Relaxed structures from a DFT study of Sc on Al's site next to interstitial H in AlN (P63mc)

They can include metastable forms, forms that only their symmetry keeps from distorting, and reference structures, such as a clean host or a free molecule. Many lattices were held, and may come from another functional. Learned potentials proposed many of the starting structures, and made any amorphous part.

A supercell with the defect (159 Al, 1 H, 160 N and 1 Sc atoms, charge -1), relaxed in r2SCAN:
321
Lattice="-12.4285 0 -9.9579 -6.2142 0 14.9368 7.7678 13.4542 -4.9789" pbc="T T T"
Al -6.215 8.97 -12.448
Al -4.658 11.661 -12.444
N -7.769 6.28 -10.547
N -6.217 8.969 -10.55
N -4.659 11.661 -10.543
N -1.558 11.658 -10.545
Al -7.768 4.486 -9.958
Al -9.321 7.176 -9.956
Al -6.215 7.177 -9.957
Al -7.768 9.867 -9.957
Al -4.661 9.862 -9.963
Al -6.217 12.56 -9.962
Al 0.008 12.56 -9.975
Al -3.108 12.557 -9.941
N -12.427 1.795 -8.057
N -9.324 1.795 -8.059
N -10.875 4.486 -8.061
N -7.769 4.486 -8.061
N -9.322 7.175 -8.057
N -6.216 7.173 -8.059
N -3.108 7.169 -8.058
N -1.552 9.832 -8.096
N -7.768 9.867 -8.056
N -4.662 9.853 -8.072
N -6.226 12.564 -8.072
N 0.014 12.566 -8.095
N -3.107 12.558 -8.025
Al -10.875 0.895 -7.467
Al -9.321 3.59 -7.472
Al -6.216 3.59 -7.467
Al -7.768 6.277 -7.466
Al -4.662 6.278 -7.466
Al -9.321 8.969 -7.466
Al -6.215 8.966 -7.465
Al -3.106 8.967 -7.472
Al -4.687 11.645 -7.473
Al -1.515 11.626 -7.517
Al -7.771 11.662 -7.464
Al 1.542 11.672 -7.442
N -1.404 11.506 -5.683
N -10.877 0.894 -5.567
N -7.763 0.901 -5.582
N -12.428 3.595 -5.576
N -9.323 3.591 -5.579
N -6.216 3.592 -5.572
N -10.876 6.277 -5.567
N -7.775 6.27 -5.568
N -4.664 6.273 -5.567
N -1.554 6.272 -5.567
N -6.235 8.939 -5.568
N 0.025 8.924 -5.569
N -9.327 8.966 -5.567
N -3.114 8.956 -5.57
N -4.798 11.581 -5.611
N -7.804 11.659 -5.567
N 4.661 11.662 -5.566
N 1.546 11.683 -5.548
Al -12.439 1.8 -4.997
Al -9.315 1.798 -4.993
Al -6.208 1.797 -4.991
Al -10.872 4.482 -4.973
Al -7.772 4.48 -4.973
Al -4.662 4.482 -4.978
Al -1.556 4.482 -4.978
Al -9.323 7.173 -4.976
Al -6.222 7.161 -4.975
Al -3.11 7.169 -4.978
Al 0.009 7.155 -4.975
Al -4.686 9.845 -4.981
Al -1.526 9.818 -4.99
Al -7.772 9.865 -4.981
Al 1.543 9.887 -4.98
Al -6.245 12.547 -4.98
Sc -3.029 12.603 -5.028
Al 3.097 12.561 -4.976
Al 6.211 12.556 -4.979
Al -0.078 12.622 -4.945
N -12.456 1.811 -3.118
N -9.306 1.801 -3.115
N -6.192 1.806 -3.106
N -3.102 1.794 -3.08
N -10.87 4.479 -3.073
N -7.768 4.482 -3.075
N -4.657 4.487 -3.079
N -1.553 4.484 -3.077
N -9.321 7.174 -3.077
N -6.217 7.169 -3.076
N -3.106 7.175 -3.078
N 0.001 7.17 -3.074
N 3.107 7.174 -3.077
N -10.875 9.866 -3.077
N -7.77 9.865 -3.078
N -4.669 9.857 -3.075
N -1.55 9.866 -3.081
N 1.559 9.861 -3.075
N 4.662 9.866 -3.078
N -9.328 12.559 -3.076
N -6.226 12.556 -3.074
N 3.121 12.558 -3.073
N 6.219 12.556 -3.079
N 0.039 12.544 -3.017
N -3.134 12.542 -2.91
Al -13.982 0.899 -2.492
Al -10.884 0.947 -2.537
Al -7.748 0.907 -2.516
Al -4.659 0.898 -2.489
Al -12.432 3.592 -2.487
Al -9.316 3.571 -2.461
Al -6.211 3.587 -2.488
Al -3.107 3.587 -2.489
Al 0 3.587 -2.488
Al -10.872 6.272 -2.484
Al -7.769 6.272 -2.484
Al -4.66 6.279 -2.488
Al -1.554 6.278 -2.488
Al 1.555 6.277 -2.487
Al -9.322 8.967 -2.488
Al -6.218 8.963 -2.488
Al -3.106 8.974 -2.493
Al 0.002 8.971 -2.49
Al 3.108 8.968 -2.49
Al -4.683 11.647 -2.456
Al -7.774 11.66 -2.488
Al -1.54 11.666 -2.456
Al 1.572 11.654 -2.477
Al 4.665 11.66 -2.49
N -7.681 0.947 -0.659
N -10.933 1.106 -0.703
N -13.995 0.899 -0.59
N -4.637 0.902 -0.59
N -1.547 0.897 -0.588
N -12.455 3.633 -0.59
N -9.305 3.571 -0.568
N -6.198 3.605 -0.589
N -3.102 3.59 -0.589
N 0.001 3.588 -0.589
N -10.872 6.275 -0.586
N -7.767 6.277 -0.586
N -4.657 6.284 -0.589
N -1.553 6.279 -0.588
N 1.554 6.278 -0.588
N -12.429 8.969 -0.588
N -9.323 8.969 -0.588
N -6.218 8.965 -0.588
N -3.107 8.971 -0.589
N 0.001 8.967 -0.587
N 3.109 8.967 -0.588
N -4.685 11.647 -0.557
N -1.541 11.65 -0.557
N -10.877 11.66 -0.589
N -7.774 11.659 -0.587
N 1.567 11.653 -0.573
N 4.662 11.658 -0.591
Al -9.303 1.695 0.035
Al -15.541 1.794 0.001
Al -12.455 1.844 -0.01
Al -6.19 1.807 -0.01
Al -3.1 1.795 0.001
Al 0.002 1.794 0.001
Al -13.994 4.504 0.004
Al -10.862 4.467 0
Al -7.769 4.474 0.004
Al -4.655 4.491 0.002
Al -1.553 4.486 0.001
Al 1.554 4.485 0
Al -12.426 7.173 0
Al -9.321 7.171 0.001
Al -6.216 7.172 0
Al -3.106 7.179 0
Al 0 7.175 0
Al -10.876 9.866 0
Al -7.768 9.865 0.001
Al -4.664 9.859 0.008
Al -1.552 9.862 0.009
Al 1.555 9.864 0.004
Al -9.325 12.557 0
Al -6.223 12.557 0.01
Al -3.111 12.555 -0.02
Al 0.009 12.556 0.004
Al 3.111 12.557 0.004
H -9.312 0.005 0.59
N -15.535 1.795 1.902
N -12.426 1.797 1.9
N -6.209 1.796 1.9
N -3.104 1.796 1.9
N -13.985 4.488 1.905
N -10.877 4.493 1.905
N -7.759 4.496 1.907
N -4.657 4.487 1.902
N -1.553 4.486 1.9
N -12.429 7.178 1.9
N -9.32 7.176 1.9
N -6.211 7.177 1.899
N -3.106 7.175 1.901
N 0.001 7.175 1.901
N -10.875 9.868 1.9
N -7.767 9.867 1.901
N -4.658 9.861 1.903
N -1.553 9.861 1.908
N 1.553 9.864 1.904
N -9.322 12.557 1.899
N -6.219 12.558 1.907
N -3.107 12.557 1.892
N 0.003 12.558 1.907
N 3.106 12.559 1.903
N -9.313 1.835 1.963
Al -17.088 0.898 2.491
Al -13.976 0.895 2.488
Al -10.862 0.907 2.524
Al -7.768 0.897 2.507
Al -4.661 0.896 2.489
Al -1.555 0.896 2.485
Al -15.534 3.587 2.491
Al -12.425 3.589 2.49
Al -9.317 3.608 2.503
Al -6.214 3.587 2.49
Al -3.107 3.587 2.491
Al 0.001 3.59 2.487
Al -13.981 6.279 2.491
Al -10.876 6.281 2.489
Al -7.764 6.282 2.49
Al -4.66 6.279 2.49
Al -1.554 6.279 2.49
Al 1.554 6.278 2.492
Al -9.322 8.968 2.485
Al -6.21 8.969 2.488
Al -3.107 8.968 2.495
Al 0 8.968 2.493
Al -7.771 11.66 2.493
Al -4.657 11.659 2.48
Al -1.556 11.662 2.484
Al 1.553 11.66 2.49
N -17.089 0.897 4.39
N -13.982 0.897 4.393
N -10.877 0.914 4.423
N -7.763 0.9 4.41
N -4.66 0.897 4.392
N -1.559 0.896 4.378
N -15.536 3.588 4.391
N -12.431 3.592 4.392
N -9.32 3.605 4.407
N -6.213 3.589 4.392
N -3.106 3.588 4.39
N -10.877 6.282 4.39
N -7.766 6.283 4.391
N -4.659 6.278 4.39
N -1.554 6.28 4.39
N -9.326 8.964 4.378
N -6.208 8.966 4.382
N -3.108 8.969 4.393
N -0.002 8.968 4.392
N -4.657 11.657 4.377
N -1.557 11.66 4.388
N 1.544 11.659 4.391
Al -15.535 1.794 4.979
Al -12.431 1.799 4.988
Al -9.318 1.804 4.983
Al -6.212 1.795 4.984
Al -3.108 1.794 4.98
Al -10.877 4.489 4.984
Al -7.765 4.489 4.984
Al -4.66 4.484 4.979
Al -1.554 4.486 4.979
Al -9.322 7.175 4.979
Al -6.213 7.176 4.979
Al -3.108 7.177 4.981
Al 0 7.175 4.982
Al -7.768 9.853 4.961
Al -4.662 9.871 4.983
Al -1.555 9.868 4.98
Al 1.551 9.867 4.98
Al -3.111 12.556 4.981
Al -0.006 12.557 4.979
Al 3.091 12.559 4.981
N -12.431 1.798 6.884
N -9.318 1.798 6.885
N -6.212 1.796 6.884
N -3.111 1.796 6.879
N -10.877 4.486 6.883
N -7.765 4.485 6.883
N -4.66 4.484 6.879
N -1.557 4.491 6.877
N -6.211 7.168 6.877
N -3.108 7.179 6.88
N 0.002 7.174 6.881
N -4.663 9.873 6.884
N -1.553 9.866 6.88
N -3.109 12.557 6.881
N -0.002 12.557 6.88
Al -13.981 0.899 7.465
Al -10.873 0.894 7.461
Al -7.767 0.898 7.469
Al -4.661 0.898 7.471
Al -9.321 3.589 7.469
Al -6.213 3.588 7.47
Al -3.106 3.588 7.469
Al -7.766 6.278 7.47
Al -4.659 6.276 7.47
Al -1.555 6.281 7.47
Al -6.212 8.963 7.47
Al -3.111 8.974 7.473
Al -0.001 8.969 7.47
Al -1.558 11.661 7.472
Al 1.55 11.66 7.47
N -10.871 0.894 9.361
N -7.768 0.897 9.37
N -4.667 0.899 9.371
N -9.323 3.587 9.369
N -6.215 3.587 9.371
N -3.11 3.589 9.37
N -4.654 6.267 9.369
N -1.561 6.293 9.369
N -3.111 8.977 9.371
Al -9.323 1.793 9.957
Al -6.218 1.795 9.959
Al -4.66 4.48 9.96
Al -3.112 7.185 9.958
Al -1.557 9.869 9.958
N -6.213 1.794 11.859
N -4.66 4.483 11.86
Al -7.767 0.897 12.448

A supercell with the defect (159 Al, 160 N and 1 Sc atoms), relaxed in r2SCAN:
320
Lattice="-12.4285 0 -9.9579 -6.2142 0 14.9368 7.7678 13.4542 -4.9789" pbc="T T T"
Al -6.213 8.969 -12.448
Al -4.66 11.66 -12.447
N -7.766 6.277 -10.546
N -6.211 8.968 -10.549
N -4.661 11.66 -10.546
N -1.554 11.66 -10.546
Al -7.767 4.484 -9.957
Al -9.32 7.174 -9.96
Al -6.214 7.175 -9.957
Al -7.76 9.866 -9.958
Al -4.66 9.866 -9.957
Al -6.214 12.558 -9.957
Al -3.108 12.557 -9.957
Al -0.001 12.557 -9.957
N -12.428 1.788 -8.058
N -9.318 1.786 -8.057
N -10.859 4.451 -8.059
N -7.767 4.485 -8.057
N -9.323 7.176 -8.056
N -6.212 7.174 -8.057
N -3.106 7.175 -8.056
N -7.733 9.869 -8.059
N -4.652 9.867 -8.057
N -1.552 9.866 -8.056
N -6.209 12.56 -8.058
N -3.106 12.557 -8.057
N 0 12.557 -8.056
Al -10.874 0.895 -7.467
Al -9.311 3.573 -7.465
Al -6.214 3.591 -7.467
Al -7.766 6.277 -7.467
Al -4.66 6.277 -7.468
Al -9.277 8.978 -7.469
Al -6.198 8.968 -7.466
Al -3.103 8.97 -7.467
Al 0 8.969 -7.467
Al -7.761 11.664 -7.47
Al -4.659 11.66 -7.468
Al -1.553 11.66 -7.467
Al 1.554 11.66 -7.466
N -10.875 0.897 -5.567
N -7.767 0.897 -5.567
N -12.429 3.587 -5.568
N -9.319 3.585 -5.565
N -6.214 3.589 -5.567
N -10.874 6.274 -5.567
N -7.768 6.279 -5.567
N -4.661 6.278 -5.569
N -1.552 6.279 -5.566
N -9.319 8.971 -5.567
N -6.212 8.968 -5.566
N -3.106 8.97 -5.565
N -0.001 8.97 -5.566
N -7.768 11.66 -5.568
N -4.661 11.66 -5.569
N -1.554 11.659 -5.566
N 1.554 11.659 -5.565
N 4.661 11.663 -5.564
Al -12.429 1.793 -4.978
Al -9.321 1.792 -4.977
Al -6.215 1.795 -4.977
Al -10.874 4.48 -4.976
Al -7.767 4.485 -4.977
Al -4.661 4.485 -4.978
Al -1.554 4.484 -4.979
Al -9.322 7.176 -4.978
Al -6.214 7.175 -4.977
Al -3.108 7.175 -4.981
Al 0 7.178 -4.974
Al -7.765 9.867 -4.976
Al -4.661 9.868 -4.979
Al -1.552 9.866 -4.974
Al 1.551 9.866 -4.973
Al -6.214 12.558 -4.978
Al -3.109 12.558 -4.98
Al 0 12.559 -4.981
Al 3.107 12.559 -4.978
Al 6.214 12.559 -4.975
N -12.427 1.794 -3.078
N -9.321 1.793 -3.077
N -6.214 1.795 -3.078
N -3.107 1.793 -3.078
N -10.874 4.483 -3.077
N -7.767 4.485 -3.077
N -4.661 4.485 -3.078
N -1.553 4.482 -3.081
N -9.322 7.176 -3.077
N -6.214 7.175 -3.078
N -3.11 7.174 -3.084
N 0 7.179 -3.068
N 3.11 7.174 -3.083
N -10.864 9.873 -3.06
N -7.766 9.867 -3.077
N -4.662 9.868 -3.081
N -1.55 9.865 -3.068
N 1.551 9.865 -3.067
N 4.663 9.868 -3.082
N -9.32 12.559 -3.077
N -6.214 12.557 -3.078
N -3.109 12.559 -3.081
N 0 12.561 -3.084
N 3.109 12.557 -3.081
N 6.214 12.557 -3.077
Al -13.98 0.898 -2.488
Al -10.875 0.897 -2.489
Al -7.767 0.897 -2.489
Al -4.661 0.898 -2.488
Al -12.428 3.587 -2.488
Al -9.32 3.586 -2.488
Al -6.214 3.588 -2.488
Al -3.108 3.587 -2.489
Al 0 3.587 -2.489
Al -10.872 6.275 -2.482
Al -7.768 6.279 -2.488
Al -4.662 6.278 -2.488
Al -1.559 6.274 -2.496
Al 1.56 6.274 -2.496
Al -9.317 8.969 -2.481
Al -6.214 8.969 -2.489
Al -3.113 8.966 -2.496
Al 0.001 8.969 -2.467
Al 3.114 8.966 -2.497
Al -7.767 11.66 -2.487
Al -4.661 11.66 -2.489
Al -1.554 11.668 -2.497
Al 1.554 11.667 -2.496
Al 4.661 11.66 -2.489
N -13.982 0.897 -0.588
N -10.875 0.897 -0.589
N -7.768 0.898 -0.59
N -4.662 0.897 -0.589
N -1.554 0.898 -0.589
N -12.429 3.588 -0.589
N -9.322 3.587 -0.588
N -6.215 3.588 -0.588
N -3.111 3.584 -0.591
N 0 3.587 -0.589
N -10.873 6.277 -0.585
N -7.768 6.279 -0.589
N -4.663 6.278 -0.588
N -1.567 6.268 -0.604
N 1.566 6.268 -0.604
N -12.429 8.969 -0.593
N -9.321 8.968 -0.585
N -6.218 8.969 -0.591
N -3.122 8.963 -0.604
N 3.121 8.963 -0.604
N -10.875 11.663 -0.585
N -7.768 11.66 -0.588
N -4.661 11.66 -0.589
N -1.556 11.677 -0.604
N 1.555 11.677 -0.604
N 4.66 11.66 -0.589
N 0 8.969 -0.536
Al -15.535 1.795 0.002
Al -12.429 1.794 0.001
Al -9.322 1.794 0.001
Al -6.215 1.794 0.001
Al -3.109 1.792 0.001
Al 0 1.793 0.001
Al -13.982 4.484 0.002
Al -10.875 4.484 0.002
Al -7.768 4.485 0.001
Al -4.662 4.484 0.001
Al -1.558 4.477 0
Al 1.558 4.477 0
Al 0 7.131 -0.024
Al -12.429 7.177 -0.001
Al -9.321 7.175 0.003
Al -6.216 7.176 0.001
Al -3.109 7.174 -0.002
Al -10.876 9.866 -0.001
Al -7.769 9.867 0.002
Al -4.669 9.866 0
Al -1.591 9.888 -0.024
Al 1.591 9.888 -0.024
Al -9.321 12.558 0.003
Al -6.215 12.557 0.001
Al -3.111 12.565 0
Al 0 12.56 -0.002
Al 3.111 12.564 0
N 0 7.007 1.849
N -1.698 9.95 1.849
N 1.698 9.95 1.849
N -15.534 1.794 1.901
N -12.428 1.794 1.9
N -9.321 1.794 1.901
N -6.214 1.794 1.901
N -3.111 1.786 1.9
N -13.981 4.484 1.901
N -10.875 4.484 1.902
N -7.768 4.485 1.901
N -4.663 4.484 1.901
N -1.569 4.451 1.899
N -12.428 7.175 1.9
N -9.321 7.175 1.902
N -6.215 7.175 1.901
N -3.105 7.176 1.902
N -10.876 9.867 1.9
N -7.776 9.867 1.901
N -4.695 9.87 1.898
N -9.321 12.557 1.902
N -6.218 12.558 1.9
N -3.128 12.587 1.899
N 0.001 12.556 1.901
N 3.128 12.587 1.899
Sc 0 8.969 2.425
Al -17.088 0.898 2.491
Al -13.981 0.897 2.491
Al -10.875 0.898 2.49
Al -7.768 0.898 2.491
Al -4.662 0.895 2.49
Al -1.554 0.895 2.491
Al -15.534 3.587 2.49
Al -12.428 3.587 2.491
Al -9.321 3.588 2.491
Al -6.216 3.588 2.491
Al -3.117 3.574 2.493
Al 0 3.579 2.488
Al -1.569 6.234 2.489
Al 1.569 6.234 2.489
Al -13.98 6.278 2.49
Al -10.875 6.278 2.49
Al -7.768 6.278 2.491
Al -4.663 6.277 2.491
Al -9.325 8.969 2.49
Al -6.23 8.968 2.492
Al -3.152 8.978 2.489
Al -7.769 11.66 2.491
Al -4.667 11.664 2.488
Al -1.584 11.696 2.489
Al 1.584 11.696 2.49
N -17.089 0.897 4.39
N -13.981 0.896 4.39
N -10.876 0.902 4.388
N -7.768 0.9 4.391
N -4.66 0.901 4.388
N -1.554 0.897 4.39
N -15.532 3.584 4.388
N -12.428 3.588 4.39
N -9.321 3.588 4.39
N -6.215 3.588 4.391
N -3.11 3.587 4.392
N -10.875 6.278 4.39
N -7.768 6.279 4.391
N -4.661 6.279 4.391
N -1.555 6.275 4.391
N -9.321 8.969 4.39
N -6.217 8.969 4.392
N -3.111 8.971 4.391
N -4.661 11.661 4.39
N -1.557 11.664 4.391
N 1.556 11.663 4.391
N -0.001 8.97 4.502
Al -15.535 1.792 4.98
Al -12.43 1.796 4.98
Al -9.322 1.795 4.98
Al -6.214 1.795 4.98
Al -3.107 1.795 4.981
Al -10.875 4.485 4.98
Al -7.768 4.485 4.98
Al -4.662 4.485 4.981
Al -1.555 4.481 4.982
Al -9.322 7.176 4.98
Al -6.215 7.176 4.981
Al -3.107 7.176 4.98
Al 0 7.161 5.005
Al -7.769 9.867 4.981
Al -4.665 9.868 4.982
Al -1.566 9.874 5.005
Al 1.565 9.874 5.006
Al -3.11 12.561 4.982
Al 0 12.558 4.98
Al 3.11 12.56 4.982
N -12.433 1.802 6.88
N -9.321 1.796 6.88
N -6.213 1.796 6.88
N -3.101 1.801 6.88
N -10.874 4.484 6.88
N -7.767 4.485 6.88
N -4.66 4.486 6.881
N -1.553 4.484 6.88
N -6.214 7.176 6.881
N -3.106 7.176 6.882
N 0.001 7.163 6.898
N -4.662 9.867 6.881
N -1.564 9.873 6.899
N -3.108 12.559 6.881
N 0 12.557 6.881
Al -13.981 0.895 7.47
Al -10.882 0.912 7.471
Al -7.767 0.9 7.469
Al -4.653 0.912 7.472
Al -9.32 3.589 7.469
Al -6.214 3.589 7.47
Al -3.105 3.59 7.47
Al -7.767 6.279 7.47
Al -4.661 6.279 7.47
Al -1.555 6.275 7.476
Al -3.112 8.969 7.477
Al 0 8.969 7.459
Al -1.555 11.665 7.476
Al 1.556 11.665 7.476
N -10.876 0.9 9.371
N -7.768 0.897 9.369
N -4.66 0.9 9.371
N -9.322 3.588 9.369
N -6.215 3.587 9.368
N -3.107 3.588 9.369
N -4.663 6.279 9.371
N -1.555 6.277 9.372
N -3.111 8.969 9.375
Al -9.321 1.795 9.959
Al -6.214 1.794 9.96
Al -4.661 4.484 9.957
Al -3.107 7.174 9.958
Al -1.552 9.867 9.955
N -6.214 1.793 11.859
N -4.66 4.482 11.855
Al -7.768 0.897 12.449
